DFT results

According to r2SCAN, Na migration by the vacancy mechanism in RhSi in Pnma (on Si's site, paired with a vacancy of Si, axes b < a < c) has a net atomic charge of Na from Bader analysis, lowest-energy state of 0.79 e, a magnetic moment of Na in the lowest-energy state of 0 Bohr magnetons, a ΔV_rel (ground state) of 1.2 Å^3, a minimum Na-Rh distance in the ground state of 2.60 Å and a minimum Na-Si distance in the ground state of 3.05 Å.
According to r2SCAN, Na migration by the interstitial mechanism in Mo3Si in Pm-3n has a net Bader charge of the Na atom in the transition state of 0.65 e, a m_Na at the TS of 0 Bohr magnetons, a saddle-point relaxation volume of 21.1 Å^3, a minimum Na-Si distance at the transition state of 2.16 Å and a minimum Na-Mo distance at the transition state of 2.16 Å.